First-principles data

DD-PBE0 on HSE06 geometries gives F on C's site next to interstitial O in 4H-SiC [P63mc] (4H polytype, charge 0, spin 1/2, on the quasi-cubic site of C, about Cs symmetry) (remark: probably depends on the cell's size) a net spin on all the C atoms of 0.20 electrons, a net spin on all the F atoms of 0.02 electrons, a net spin on all the O atoms of 0.02 electrons and a net spin on all the Si atoms of 0.76 electrons.